Computed values

compound & space group & system & theory & remark & result \\
\hline
rhombohedral LuCaS2 & R-3m & - & r2SCAN & - & resistivity from phonons at 300 K (in the basal plane) 17.81 μΩ cm; resistivity from phonons at 300 K (along c) 23.67 μΩ cm; electron-phonon coupling constant λ 0.332; electrons' mean free path at 300 K 8.578 nm \\
rhombohedral ZrNbCN & R3m & - & PBEsol & - & resistivity from phonons at 300 K (in the basal plane) 19.25 μΩ cm; resistivity from phonons at 300 K (along c) 28.20 μΩ cm; electron-phonon coupling constant λ 0.695; electrons' mean free path at 300 K 4.472 nm \\
tetragonal Ti2Ge & I4/mmm & - & r2SCAN & - & resistivity from phonons at 300 K (in the basal plane) 65.51 μΩ cm; resistivity from phonons at 300 K (along c) 33.80 μΩ cm; electron-phonon coupling constant λ 0.259; electrons' mean free path at 300 K 6.816 nm \\
TiZrCN & R3m & on the lattice of HfZrCN & r2SCAN & - & resistivity from phonons at 300 K (in the basal plane) 30.52 μΩ cm; resistivity from phonons at 300 K (along c) 29.21 μΩ cm; electron-phonon coupling constant λ 0.748; electrons' mean free path at 300 K 3.632 nm \\
trigonal Ta6CN2 & P-31m & - & r2SCAN & - & resistivity from phonons at 300 K (in the basal plane) 34.70 μΩ cm; resistivity from phonons at 300 K (along c) 19.53 μΩ cm; electron-phonon coupling constant λ 0.370; electrons' mean free path at 300 K 6.614 nm \\
tetragonal MgSr5 & P4/mmm & same cell size and shape as Ca5Mg & r2SCAN & - & resistivity from phonons at 300 K (in the basal plane) 48.95 μΩ cm; resistivity from phonons at 300 K (along c) 108.2 μΩ cm; electron-phonon coupling constant λ 0.201; electrons' mean free path at 300 K 6.687 nm \\
MgTi2Zn & P4mm & - & r2SCAN & - & resistivity from phonons at 300 K (in the basal plane) 64.29 μΩ cm; resistivity from phonons at 300 K (along c) 50.89 μΩ cm; electron-phonon coupling constant λ 0.655 \\
TiWRu4Al2 & P4/mmm & - & r2SCAN & doubtful & resistivity from phonons at 300 K (in the basal plane) 32.03 μΩ cm; resistivity from phonons at 300 K (along c) 27.27 μΩ cm; electron-phonon coupling constant λ 0.073; electrons' mean free path at 300 K 30.52 nm \\